{"formula": "tetragonal ScZrSi2Sb2", "sg": "P4mm, #99", "xc": "PBEsol", "minimum optical phonon frequency ω_min at the Γ point (imaginary modes negative) [1/cm]": 100.7}
{"formula": "cubic perovskite BaMoO3", "sg": "Pm-3m, #221", "case": "-3% strain along the [111] axis, no transverse cell relaxation", "xc": "HSE06", "minimum optical phonon frequency ω_min at the Γ point (imaginary modes negative) [1/cm]": 147.5}
{"formula": "hexagonal LaZrZn6", "sg": "P-6m2, #187", "xc": "MACE-MPA-0 (machine-learned potential)", "polycrystalline shear modulus in the Voigt-Reuss-Hill approximation [GPa]": 21.45, "VRH-averaged elastic modulus E [GPa]": 58.22, "second-order elastic constant C11 [GPa]": 86.86, "second-order elastic constant C12 [GPa]": 61.91, "second-order elastic constant C13 [GPa]": 48.25, "second-order elastic constant C33 [GPa]": 123.8}
{"formula": "tetragonal Cd3ZnSe4", "sg": "I-42m, #121", "xc": "PBEsol", "mean atomic volume [Å³/atom]": 26.6}
{"formula": "rhombohedral Al6Si5", "sg": "R-3c, #167", "xc": "r2SCAN", "mean atomic volume [Å³/atom]": 19.3}
{"formula": "zinc-blende CdTe", "sg": "F-43m, #216", "xc": "PBEsol", "average κL at room temperature [W/mK]": 6.566, "average κL at room temperature (isotopically pure) [W/mK]": 6.732, "measured": "thermal conductivity = 0.06 W/(cm K), or 6 W/(m K) (300 K)"}
{"formula": "rhombohedral CdMg3Te4", "sg": "R3m, #160", "xc": "r2SCAN", "mass per unit volume [g/cc]": 4.228, "average distance from each atom to its closest neighbor [angstrom]": 2.804, "lattice parameter a [angstrom]": 4.591, "c-axis length [angstrom]": 44.91, "Mg-site bond length averaged over the 4 nearest neighbours [angstrom]": 2.803}
{"formula": "tetragonal AgMg2AlO4", "sg": "I-42m, #121", "xc": "r2SCAN+rVV10", "conduction-band effective mass [mₑ]": 0.35}
{"formula": "TaTiC2", "sg": "P4/mmm", "xc": "LDA", "mean atomic volume [Å³/atom]": 10.3}
{"formula": "Ti3WRu2", "sg": "P4/mmm", "xc": "r2SCAN", "mean atomic volume [Å³/atom]": 14.9}
{"formula": "CdO", "sg": "P3221", "case": "on the lattice of HgO", "xc": "mBEEF", "density of states within about 0.4 eV of the Fermi energy [states/eV per atom]": 0.168}
{"formula": "Y2ZnFe3", "sg": "R-3m", "xc": "r2SCAN", "remark": "doubtful", "minimum optical phonon frequency ω_min at the Γ point (imaginary modes negative) [1/cm]": 99.67}